Simulation summary

Calculations on orthorhombic SrCu$_2$Ga$_3$ [Cmcm] with DFT (r2SCAN) yield an imaginary part of the interband dielectric function at 3 eV of 18 and an imaginary part of the interband dielectric function at 5 eV of 5.9.